DFT results

formula & space group & theory & largest squared coupling factor of the thickness-shear mode [%] & largest thin-film transverse piezoelectric coefficient e31,f [C/m2] & maximum energy harvesting figure of merit e31,f²/ε [GPa] \\
\hline
LiBr & F-43m & DFT-r2SCAN & 6.2 & 0.18 & 0.7 \\